LDA run on TaMnCoAl (F-43m) finished: enthalpy of formation = -0.4 eV/atom
LDA run on cadmium monosulfide (#186), on the lattice of CdSe finished: Hill-averaged shear modulus GH = 20.55 GPa, Young's modulus (Voigt–Reuss–Hill average) = 51.80 GPa, elastic stiffness c11 = 65.24 GPa, elastic stiffness c12 = 24.43 GPa, elastic stiffness c13 = 18.11 GPa [measured: unstrained CdS (hexagonal, P63mc): shear modulus = 15 GPa (293 K, polycrystal average from single-crystal data), Young's modulus = 42 GPa (polycrystal, 293 K), C11 = 84.32 GPa (single crystal), C12 = 58.1 GPa (single crystal, constant electric field), C13 = 47.5 GPa (single crystal, 298 K)]
PBEsol run on Zr4HfO10 (#71) finished: atomic volume = 11 A^3/atom
PET-OMAD-S (machine-learned potential) run on Sn5Si3 (#156) finished: softest optical mode frequency at q = 0 (negative if unstable) = 27.63 cm-1
revPBE run on MnGeO4 (#65) finished: calculated band gap = 0.4 eV
HSE06@PBE run on GeSi3O8 (#5), -2.25% biaxial strain in the (001) plane, other dimensions held finished: calculated band gap = 6.6 eV
PBEsol run on Cu3Au-type Ag3Au finished: atomic volume = 17 A^3/atom
r2SCAN run on Ti2TaCo3 (#8) finished: atomic volume = 13 A^3/atom